{"formula": "polar Pca2₁ phase of Hf0.5Zr0.5O2 with 6.25 cat.% Al and H on 3.12% of anion sites", "case": "zero stress, single Hf15Zr15Al2O62H2 SQS, single domain, axis 1 ∥ long axis, axis 3 ∥ P (fluorite reference)", "xc": "PBEsol", "remark": "not checked against measurements", "elastic modulus C11 [GPa]": 344, "elastic modulus C22 [GPa]": 374, "elastic modulus C33 [GPa]": 372, "elastic modulus C23 [GPa]": 129, "elastic modulus C13 [GPa]": 110, "elastic modulus C12 [GPa]": 137}
{"formula": "polar Pca2₁ phase of Hf0.5Zr0.5O2 with 6.25 cat.% Al and F on 3.12% of anion sites", "case": "zero stress, single Hf15Zr15Al2O62F2 SQS, single domain, axis 1 ∥ long axis, axis 3 ∥ P (fluorite reference)", "xc": "r2SCAN", "remark": "not checked against measurements", "elastic modulus C11 [GPa]": 310, "elastic modulus C22 [GPa]": 388, "elastic modulus C33 [GPa]": 387, "elastic modulus C23 [GPa]": 130, "elastic modulus C13 [GPa]": 88, "elastic modulus C12 [GPa]": 120}
{"formula": "wurtzite ZnO with Na on 8.33% of the cation sites and compensating vacancies on 4.17% of the O sites", "case": "stress-free, one quasi-random Zn44Na4O46 cell, single domain", "xc": "r2SCAN", "remark": "not checked against measurements", "elastic modulus C11 [GPa]": 165, "elastic modulus C12 [GPa]": 100, "elastic modulus C13 [GPa]": 88, "elastic modulus C33 [GPa]": 175, "elastic modulus C44 [GPa]": 31}
{"formula": "polar orthorhombic (Pca21) ZrO2 with Sr on 3.12% of the cation sites and Nb on 6.25% of the cation sites", "case": "zero stress, single Zr29Nb2SrO64 SQS, single domain, axis 1 ∥ long axis, axis 3 ∥ P (fluorite reference)", "xc": "r2SCAN+rVV10", "remark": "not checked against measurements", "elastic modulus C11 [GPa]": 352, "elastic modulus C22 [GPa]": 371, "elastic modulus C33 [GPa]": 355, "elastic modulus C23 [GPa]": 121, "elastic modulus C13 [GPa]": 103, "elastic modulus C12 [GPa]": 138}